Computed values

hybrid DFT (HSE06) gives the neutral N$_{i}$ defect in calcium hafnium tantalum nitride (Ca$_{2}$HfTaN$_{4}$) (space group #10) (32-atom host supercell) a DOS within ~0.4 eV of E$_{F}$ of 0.169 states/eV per atom.

DFT-PBEsol gives the neutral Vac$_{Ni}$ defect (next to 5 Si and 3 Ti) in titanium cobalt nickel silicide (Ti$_{2}$CoNi$_{2}$Si$_{4}$) (space group #156) (36-atom cell, chemical potentials of the pure elements) a defect formation energy of 2.22 eV.

r2SCAN+rVV10 gives a (10$\bar{1}$0)-oriented surface of rubidium nickel tribromide (space group #194) (18.8 Å thick film) (remark: not the ground state) an IP of 5.37 eV.

DFT-PBEsol gives the Ba$_{Sr}$ defect in intermetallic Sr$_{2}$PdGa$_{10}$ (space group #139) (1 in every 4 substituted) (remark: doubtful: it relaxed to a cell whose proportions differ from the given one's by over 8%) a DOS within ~0.4 eV of E$_{F}$ of 0.286 states/eV per atom.